Task: estimate the r²SCAN+rVV10 result for bilayer Lu2CCl2 (remark: this method failed a lab check: normal stiffness).
Answer: out-of-plane interlayer force constant per unit area 49.6 GPa/nm

Task: estimate the r²SCAN+rVV10 result for two-layer CuI (remark: this method failed a lab check: normal stiffness).
Answer: out-of-plane interlayer force constant per unit area 44.9 GPa/nm

Task: estimate the r²SCAN+rVV10 result for two-layer CrBr3 (remark: this method failed a lab check: normal stiffness).
Answer: out-of-plane interlayer force constant per unit area 44.8 GPa/nm

Q: What does r²SCAN+rVV10 give for two-layer Ta2PdTe6?
A: The out-of-plane interlayer force constant per unit area is 52.9 GPa/nm, the shear stiffness K_s is 21.4 GPa/nm and the z_min(upper-layer nuclei) − z_max(lower-layer nuclei) is 2.61 Å.

Task: estimate the r²SCAN+rVV10 result for two-layer Ta2Se.
Answer: out-of-plane interlayer force constant per unit area 72.3 GPa/nm, shear stiffness K_s 32.9 GPa/nm and z_min(upper-layer nuclei) − z_max(lower-layer nuclei) 2.78 Å

Q: What does r²SCAN+rVV10 give for two-layer WAg2Se4?
A: The out-of-plane interlayer force constant per unit area is 45.8 GPa/nm, the shear stiffness K_s is 26.2 GPa/nm and the z_min(upper-layer nuclei) − z_max(lower-layer nuclei) is 2.24 Å.